First-principles data

HfSnSi₂O₇ (C2, #5) by r²SCAN shifted to the HSE06 gap => long-wavelength refractive index 1.93, optical permittivity ε_opt 3.74, real part of the complex refractive index at 589 nm 1.98, long-wavelength Δn 0.074, birefringence at 589 nm 0.082, Abbe no. 29
C₁₂H₁₄Br₂I₄N₂Pb (P2₁/c, #14) by r²SCAN shifted to the HSE06 gap with spin–orbit coupling => long-wavelength refractive index 2.04, optical permittivity ε_opt 4.17, real part of the complex refractive index at 589 nm 2.24, long-wavelength Δn 0.212, birefringence at 589 nm 0.182, photon energy at which the direct absorption coefficient reaches 1 μm⁻¹ 2.11 eV
RbPu₂SbS₈ (Cm, #8) by r²SCAN+rVV10 shifted to the HSE06 gap => long-wavelength refractive index 2.68, optical permittivity ε_opt 7.16, real part of the complex refractive index at 589 nm 2.95, long-wavelength Δn 0.460, birefringence at 589 nm 0.704, photon energy at which the direct absorption coefficient reaches 1 μm⁻¹ 1.61 eV
ZnMn₃(P₂O₇)₂ (P2₁/c, #14) by r²SCAN+U shifted to the HSE06 gap => long-wavelength refractive index 1.71, optical permittivity ε_opt 2.93, real part of the complex refractive index at 589 nm 1.73, long-wavelength Δn 0.008, birefringence at 589 nm 0.009, Abbe no. 62